Simulation summary

We ran PBEsol on V3CuAg (Cmcm) and found that its E_f is 0.1 eV per atom.

When NaNO2 (Amm2, orthorhombic) is calculated with r2SCAN, the E_f is -0.9 eV per atom. In the lab, NaNO2 (Imm2) shows a formation enthalpy of -358.7 kJ/mol (298 K).

When In5P2Sb3 (Imm2, orthorhombic) is calculated with PBEsol, the E_f is -0.1 eV per atom.

When NaBeAs (P63/mmc, hexagonal) is calculated with r2SCAN, the E_f is -0.5 eV per atom.

When Al2SiS (I-42d, tetragonal) is calculated with mBEEF, the E_f is -0.5 eV per atom.

When CaAsH (P21/m, monoclinic) is calculated with PBEsol+D3, the E_f is -0.8 eV per atom.

When W3Sn (Pm-3n, cubic) is calculated with PET-OMat-S (machine-learned potential), the E_f is 0.4 eV per atom.

When ZrSnTe (P4/nmm, tetragonal) is calculated with rSCAN (remark: doubtful: it includes the strain energy of another functional's geometry), the E_f is -0.8 eV per atom.

We ran MACE-MPA-0 (machine-learned potential) on CsRbCd2Bi2 (P4mm, tetragonal) and found that its E_f is -0.3 eV per atom.

When W3Rh (Immm) is calculated with r2SCAN+rVV10 (remark: doubtful: it includes the strain energy of another functional's geometry), the E_f is 0.2 eV per atom.

When BaCaAgAu2 (I-4m2, tetragonal) is calculated with r2SCAN-L (remark: doubtful: it includes the strain energy of another functional's geometry), the E_f is -0.6 eV per atom.

We ran r2SCAN+D3(BJ)-ATM on Ti5Al (Cmmm, orthorhombic) and found that its E_f is -0.2 eV per atom.